[HSE06] orthorhombic As2Se3 in P2_12_12, no. 18: theoretical band gap = 1.79 eV; vs expt.: As2Se3 (amorphous): optical gap 1.76 eV (300 K, liquid quenched)
[HSE06] triclinic ordered CuAl5Te0.25S7.75 in P1, no. 1: theoretical band gap = 2.73 eV
[HSE06] orthorhombic RbIn2Te4 in Cmce, no. 64: theoretical band gap = 1.53 eV
[r2SCAN+rVV10] RbSrMg2Sn2 in P4/nmm: theoretical band gap = 0.00 eV
[HSEsol] Li6TlSn8Br24 in C2: theoretical band gap = 1.76 eV
[HSE06] monoclinic ZnAlON in P2_1/c, no. 14: theoretical band gap = 3.53 eV
[G0W0 with spin-orbit coupling] orthorhombic AlGeAsO6 in Pmn2_1, no. 31: theoretical band gap = 4.19 eV
[HSE06] monoclinic Zr3GeO7 in C2/c, no. 15: theoretical band gap = 3.39 eV
[r2SCAN] LaCu5P3 in Cmcm: theoretical band gap = 0.00 eV
[r2SCAN] trigonal TaMoC in P31m, no. 157: theoretical band gap = 0.00 eV
[r2SCAN] cubic ScAlW3O12 in P2_13, no. 198: theoretical band gap = 4.78 eV
[DD-RSH-CAM with spin-orbit coupling] rhombohedral NaBa4Lu3H6O6 in R-3, no. 148: theoretical band gap = 5.87 eV
[r2SCAN+rVV10] orthorhombic NbNiSe2 in Pmna, no. 53: theoretical band gap = 0.00 eV
[DD-r2SCANH with spin-orbit coupling] LaTiClF6 in P63/mmc: theoretical band gap = 5.88 eV
[HSE06] cubic ordered Li3OI0.25Cl0.75 in Im-3m, no. 229: theoretical band gap = 5.30 eV
[HSE06] Sr3Bi2Al2O3 in R32: theoretical band gap = 1.95 eV
[HSE06+D3] orthorhombic Li2CdGeSeS3 in Pmn2_1, no. 31: theoretical band gap = 3.19 eV
[HSE06] monoclinic Sr2FeHfO6 in C2/m, no. 12: theoretical band gap = 0.47 eV
[HSE06] Cd2Al6Te11 in P1: theoretical band gap = 2.41 eV
[r2SCAN] triclinic LiSr2IrO6 in P1, no. 1: theoretical band gap = 0.00 eV
[HSE06] orthorhombic Y3TaO7 in Cmcm, no. 63: theoretical band gap = 5.16 eV
[HSE06] monoclinic K3GdSc2O6 in C2/m, no. 12: theoretical band gap = 5.16 eV
[r2SCAN+rVV10] monoclinic Ag2CdSnSe2S2 in C2, no. 5: theoretical band gap = 0.39 eV
[r2SCAN] AgSO4 in P21/m: theoretical band gap = 0.63 eV